- Cu2ZrP2 (space group P-3m1), (0001) surface, film 12.2 angstroms in thickness: DFT-PBEsol surface energy per unit area 0.81 J/m²
- L11 NiCu (space group R-3m), (10-10) surface, 5.7 Å film: DFT (LDA) (remark: doubtful: it includes the strain energy of another functional's geometry) surface energy per unit area 2.54 J/m²
- La2YLuO6 (space group P3m1), (11-20) surface, film 7.6 angstroms in thickness: DFT-PBE surface energy per unit area 0.97 J/m²
- CdZn3S2Se2 (space group P3m1), (11-20) surface, 8.0 Å film: DFT-PBE surface energy per unit area 0.23 J/m²
- ordered Hg0.5Zn0.5Te (space group P3m1), (11-20) surface, film 8.9 angstroms in thickness: RPBE+D3(BJ) (remark: doubtful: it includes the strain energy of another functional's geometry) surface energy per unit area 0.47 J/m²
- δ-TiH2 (space group Fm-3m), (110) surface, film 7.7 angstroms in thickness: DFT-r2SCAN (remark: doubtful: it includes the strain energy of another functional's geometry) surface energy per unit area 1.73 J/m²
- BaPSe3 (space group P2_1/c), (010) surface, film 12.2 angstroms in thickness: PW91 (remark: doubtful: it includes the strain energy of another functional's geometry) surface energy per unit area 0.39 J/m²
- orthorhombic LiMgN, (001) surface, film 10.0 angstroms in thickness: DFT-PBE (remark: doubtful: it includes the strain energy of another functional's geometry) surface energy per unit area 1.82 J/m²